Computed values

According to ωB97X-D3(BJ), gaseous CBr2I2⁺ (doublet, rearranged, cation of: dibromodiiodomethane) has a shortest C-Br distance of 1.883 Å and a shortest C-I distance of 2.137 Å.